Calculated properties

AB-type thermal ALD process for Ir on Ir(211) (A = Ir(C2H4)2Cp, B = NH3), doses: 10 Pa for 2 s then 100 Pa for 10 s, with 5 s purges by a mean-field microkinetic model on rev-vdW-DF2 (worse than guessing on published processes) (remark: this model missed its lab check; every site acts as a step edge in the model; the precursor already loosens a ligand as it lands; the model has no sink for the precursor's carbon, so any that stays limits growth; rests on which adsorbates are assumed to crowd each other; the precursor may go on decomposing, so the real window may end far lower; the film may be impure; near this end, a gap in growth may be false, as a full layer can jam in the model) => lowest temperature of the ALD window (scanned from 50 to 400 °C) 300 °C
thermal ALD of MoSi2 on Si-terminated hexagonal MoSi2(10-11) from MoCl4, then SiH4, then H2, doses: 10 Pa for 2 s then 100 Pa for 10 s then 100 Pa for 10 s, with 5 s purges by a mean-field microkinetic model on RPBE//rev-vdW-DF2 (worse than guessing on published processes) (remark: this model missed its lab check; some by-products' volatility is assumed; saturation is unsure, as dense layers rebuild the surface; a dose's limit may be the assumed depth at some temperatures) => lowest temperature of the ALD window (scanned from 50 to 400 °C) 375 °C, highest temperature of the ALD window (scanned from 50 to 400 °C) 400 °C
thermal NiCp(NO)/O3 ALD of Ni on Ni(111), doses: 10 Pa for 2 s then 100 Pa for 10 s, with 5 s purges by a mean-field microkinetic model on optB88-vdW//rev-vdW-DF2 (worse than guessing on published processes) (remark: this model missed its lab check; the growth of metal is probably false, as such processes give oxides; the model has no sink for the precursor's carbon, so any that stays limits growth; saturation is unsure, as dense layers rebuild the surface) => lowest temperature of the ALD window (scanned from 50 to 400 °C) 275 °C
Rh(acac)(CO)2/H2O thermal ALD process for Rh on Rh(211), doses: 10 Pa for 2 s then 100 Pa for 10 s, with 5 s purges, acac: acetylacetonate by a mean-field microkinetic model on r2SCAN+rVV10//rev-vdW-DF2 (worse than guessing on published processes) (remark: this model missed its lab check; every site acts as a step edge in the model; the precursor already loosens a ligand as it lands; the model has no sink for the precursor's carbon, so any that stays limits growth; saturation is unsure, as dense layers rebuild the surface; the slab's lower magnetic state isn't used; near this end, the cycles swing, perhaps falsely, and their mean is taken) => lowest temperature of the ALD window (scanned from 50 to 400 °C) 150 °C